Calculated properties

Q: What does r2SCAN+SOC give for a neutral B interstitial in Pd3Sb2S2 (I213) (28-atom cell) (remark: doubtful: the cells may differ in a second way, such as a distortion that only some of them made, so their differences needn't come from the stated change)?
A: The density of states within about 0.4 eV of the Fermi energy is 0.335 states/eV per atom.

Task: estimate the DFT (PBEsol) result for a slab cut parallel to the (001) plane of NbTaSc2Ge2 (~15 Å thick, outermost Sc replaced by Ti).
Answer: work function 3.71 eV

Task: estimate the optB88-vdW result for the (100) surface of Y2Au2Bi (P4/mbm) (11.8 Å film).
Answer: work function 3.95 eV

Task: estimate the optB88-vdW result for a neutral In vacancy in In3Ga4As7 (R3) (28-atom cell).
Answer: calculated energy separation between the highest filled and lowest empty states 0.000 eV

Task: estimate the DD-r2SCANH result for Nb substituting for Ag in AgAlS2 (P3m1) (1 in 9).
Answer: calculated largest Eg near the Fermi energy 0.742 eV, calculated energy separation between the highest filled and lowest empty states 0.000 eV, total spin moment per cell 4 μ_B and largest local spin magnetic moment μ_spin 1.985 μ_B
Experiment gives undoped AgAlS2 (chalcopyrite, I-42d) a band gap of 3.13 eV.

Q: What does DFT-LDA give for a neutral Zn-site vacancy (VZn) (site 2 of 3) in AlZn7 (P-6m2) (periodic cell with 48 atoms)?
A: The density of states within about 0.4 eV of the Fermi energy is 0.223 states/eV per atom.

Q: What does OFR2 give for Al3Rh (P63/mmc)?
A: The density of states within about 0.2 eV of the Fermi energy is 0.193 states/eV per atom.

Q: What does r2SCAN meta-GGA give for a neutral Zn-site vacancy (VZn) (site 3 of 4) in Zn4CdSe2Te3 (Cm) (30-atom host supercell, chemical potentials taken from the elemental phases) (remark: doubtful)?
A: The formation enthalpy is 2.80 eV.

Task: estimate the r2SCAN+D3(BJ) result for S replacing O (SO) (next to 4 Lu) in pyrochlore Ir2Lu2O7 (1 of 28 replaced).
Answer: density of states within about 0.4 eV of the Fermi energy 0.406 states/eV per atom

Task: estimate the DFT (PBEsol) result for the (11-20) surface of RuRh2 (P-3m1) (6.7 Å film).
Answer: work function 4.54 eV

Q: What does HISS give for CaC2N2S2 (P-1)?
A: The calculated largest Eg near the Fermi energy is 5.204 eV and the calculated energy separation between the highest filled and lowest empty states is 5.204 eV.

Task: estimate the HSE06 hybrid DFT result for Cd4MgO5 (I4/m).
Answer: calculated Eg 1.33 eV

Task: estimate the rev-vdW-DF2 result for a neutral Cr-site vacancy (VCr) in 1T-chromium ditelluride (periodic cell with 27 atoms).
Answer: mean outward displacement of first-shell atoms from the defect site -0.046 angstrom and displacement d_max of the most displaced host atom 0.078 angstrom

Q: What does DFT (PBEsol) give for the (110) face of HfCu2S3 (C2/m) (7.2 Å thin film)?
A: The electron affinity χ is 4.34 eV.

Task: estimate the HSE06 hybrid DFT result for Pt3Ca4 (R-3m) (remark: doubtful: it includes the strain energy of another functional's geometry).
Answer: formation enthalpy -0.86 eV atom⁻¹

Task: estimate the DFT (PBEsol) result for a neutral Po-site vacancy (VPo) (1-fold site) in PoS (polonium sulfide) (P1) (periodic cell with 24 atoms).
Answer: calculated largest Eg near the Fermi energy 0.229 eV and calculated energy separation between the highest filled and lowest empty states 0.000 eV

Task: estimate the HSE06 hybrid DFT result for Ni6Pt4YLa (Immm) (remark: doubtful: the run may have ended in a false, metastable or unconverged electronic or spin state).
Answer: formation enthalpy -0.68 eV atom⁻¹

Q: What does DFT-LDA give for the (001) face of InCaSrN (Cmcm) (9.9 Å thin film)?
A: The work function is 2.69 eV.

Q: What does GAM give for Cu4In2SnSb (Pm)?
A: The formation enthalpy is 0.06 eV atom⁻¹.

Task: estimate the r2SCAN meta-GGA result for Zn3Rb6PTe5 (P-1) (well-separated dopants).
Answer: total spin moment per cell 2 μ_B, largest local spin magnetic moment μ_spin 0.447 μ_B and pair interaction energy (negative = attractive) 0.018 eV

Q: What does GAM give for Na replacing Pt (NaPt) (site 3 of 3) in AlPt3 (P4/mbm) (4.17% Na doping)?
A: The density of states within about 0.4 eV of the Fermi energy is 0.533 states/eV per atom.

Q: What does DFT (PBEsol) give for RuRh8 (I4/mmm)?
A: The formation enthalpy is 0.00 eV atom⁻¹.

Q: What does HSE06 hybrid DFT give for a neutral C-site vacancy (VC) (next to 1 Ti and 5 Zr) in TiZr2C2 (C2/m) (periodic cell with 30 atoms)?
A: The density of states within about 0.4 eV of the Fermi energy is 0.352 states/eV per atom.

Task: estimate the DFT (PBEsol) result for the (10-10) surface of KSrBi (P63/mmc) (20.4 Å film).
Answer: surface formation energy 0.81 J/m2

Q: What does DFT (PBEsol) give for WTa2ZrC4 (R3m)?
A: The elastic tensor component C33 is 562.8 GPa, the elastic tensor component C44 is 258.6 GPa, the Hill-averaged Poisson ratio is 0.230, the longitudinal sound velocity vl (polycrystalline) is 6.928 km s⁻¹, the isotropic aggregate VS is 4.102 km s⁻¹ and the elastic Debye temperature θD is 606.1 K.

Task: estimate the OFR2 result for Zn3Mg2S4Se (Cm) (remark: doubtful: it includes the strain energy of another functional's geometry).
Answer: formation enthalpy -1.10 eV atom⁻¹

Task: estimate the MS-PBEl result for a neutral Ga vacancy (site 2 of 2) in InGaSb2 (C222) (36-atom cell).
Answer: density of states within about 0.4 eV of the Fermi energy 0.433 states/eV per atom

Q: What does HSE06 hybrid DFT give for the (100) face of Ag5Se2S (Imm2) (8.8 Å thin film) (remark: doubtful: it includes the strain energy of another functional's geometry)?
A: The surface formation energy is 0.18 J/m2.

Q: What does PET-OMat-S (machine-learned potential) give for AuIrV5Nb (Pmm2)?
A: The volume is 14.7 Å^3/atom.

Task: estimate the r2SCAN meta-GGA result for Ti3Nb13 (Amm2).
Answer: density of states within about 0.4 eV of the Fermi energy 1.442 states/eV per atom

Q: What does r2SCAN+D3(BJ) give for P substituting for S (site 2 of 3) in Zr2TiS6 (P-3m1) (1 in 24) (remark: doubtful)?
A: The substitutional energy is 2.91 eV.

Task: estimate the rev-vdW-DF2 result for RhPt (P4/nmm).
Answer: density of states within about 0.2 eV of the Fermi energy 1.574 states/eV per atom and ⟨vF⟩ 3.533 10⁵ m/s